DFT results

Formula & Symmetry & Case & Theory & Remark & Specific surface energy [J m-2] \\
\hline
Nb2Co2AlSb & P-4m2 & (110) surface, no spin & r2SCAN & may be polar & 2.44 \\
PbGe$_{12}$Si$_{11}$O$_{48}$(1$\bar{1}$1) slab & P1 & - & r2SCAN & may be polar & 0.95 \\